Calculated properties

Ti₆Si₂S in P6̄2m, #189 / r2SCAN meta-GGA / atomic volume: 15.1 A^3/atom
La₄FeGa₃O₁₂ in P1̄, #2 / r2SCAN+U / La 5d orbital occupancy per atom: 1.1 / lanthanum 5d band centre (filled states only, valence band top at zero): -2.73 eV / La 4f orbital occupancy per atom: 0.2 / lanthanum 4f band centre (filled states only, valence band top at zero): -1.90 eV / Fe 3d orbital occupancy per atom: 5.6 / iron 3d band centre (filled states only, valence band top at zero): -5.53 eV
SrCaGaSi in Amm2, #38 / r2SCAN meta-GGA / reflectance at a wavelength of 450 nm: 44 % / reflectance at a wavelength of 550 nm: 46 % / reflectance at a wavelength of 633 nm: 47 % / reflectance at a wavelength of 650 nm: 46 %
Li3NpAs2 in P-3m1 / r2SCAN meta-GGA / size of the spin moment per neptunium atom with spin-orbit interaction included: 3.62 μB / net spin moment μS from a spin-orbit calculation: 3.87 μB per formula unit
K₂Pb(SeO₃)₂ in R3̄m, #166 / r2SCAN meta-GGA / electric field gradient Vzz at K: 0.50 ×10²¹ V/m² / EFG asymmetry parameter η at the K site: 0.00 / magnitude of CQ(K): 0.735 MHz / maximum potassium nuclear quadrupole resonance (NQR) frequency: 0.368 MHz / electric field gradient Vzz at Pb: -7.37 ×10²¹ V/m² / EFG asymmetry parameter η at the Pb site: 0.00
AmP in Fm-3m / r2SCAN meta-GGA / reflectance at a wavelength of 450 nm: 28 % / reflectance at a wavelength of 550 nm: 28 % / reflectance at a wavelength of 633 nm: 36 % / reflectance at a wavelength of 650 nm: 37 %
Sr₂FeCuSn₄ in Amm2, #38 / r2SCAN meta-GGA / stiffness coefficient c44: 24.3 GPa / stiffness coefficient c55: 41.1 GPa / stiffness coefficient c66: 30.1 GPa
Cu₃AsTe₄ in I4̄2m, #121 / r2SCAN+rVV10 / stiffness coefficient c11: 80.7 GPa / stiffness coefficient c12: 51.1 GPa / stiffness coefficient c13: 49.8 GPa / stiffness coefficient c33: 77.7 GPa / stiffness coefficient c44: 29.9 GPa / stiffness coefficient c66: 27.4 GPa